reaction HI* → H* + I* on Mo(110) precovered with 2.3 acac per nm², 1.75 nm² cell, acac: acetylacetonate by r2SCAN+rVV10//rev-vdW-DF2 (remark: the same calculation in rev-vdW-DF2 missed its lab check on clean surfaces' barriers; the layer has a lower arrangement that the search missed; any barrier to entering the layer is left out; the saddle is mainly another motion than the bond's breaking) => E_a,app (from the gas-phase reactant) -0.17 eV
dissociation of adsorbed HCOOH into adsorbed COOH and H on the Rh(111) surface precovered with 1.9 MeCp ligands per nm², cell cross-section 1.57 nm^2 by r2SCAN+rVV10//rev-vdW-DF2 (remark: the same calculation in rev-vdW-DF2 missed its lab check on clean surfaces' barriers; any barrier to entering the layer is left out; the slab's lower magnetic state isn't used) => E_a,app (from the gas-phase reactant) -0.48 eV
adsorbed CH3CH2OH → adsorbed CH3CH2O + adsorbed H on Ru(0001) bearing 1.9 adsorbed chd per nm², 1.59 nm² cell, chd: 1,3-cyclohexadiene by optB88-vdW//rev-vdW-DF2 (remark: the same calculation in rev-vdW-DF2 missed its lab check on clean surfaces' barriers; any barrier to entering the layer is left out) => E_a,app (from the gas-phase reactant) -0.23 eV